DFT results

[transition-state theory on RPBE with r2SCAN+rVV10's prefactor] isolated Hf(ads) at step B (triangular microfacet) of Ag(111) (remark: the same calculation in r2SCAN+rVV10 missed its lab check on barriers; the adatom is metastable, as it's lower once it enters or rearranges the surface; only a scale, as the barrier is under 3 kT): terrace diffusion hop rate per path at 25 °C = 3.2e+11 s⁻¹, terrace diffusion hop rate per path at 100 °C = 4.3e+11 s⁻¹, terrace diffusion hop rate per path at 250 °C = 6e+11 s⁻¹, terrace diffusion hop rate per path at 400 °C = 7.3e+11 s⁻¹
[transition-state theory on r2SCAN+rVV10] isolated Ir(ads) at step B (triangular microfacet) of Re(0001) (remark: this method missed its lab check on barriers): terrace diffusion hop rate per path at 25 °C = 48 s⁻¹, terrace diffusion hop rate per path at 100 °C = 7000 s⁻¹, terrace diffusion hop rate per path at 250 °C = 2e+06 s⁻¹, terrace diffusion hop rate per path at 400 °C = 4.7e+07 s⁻¹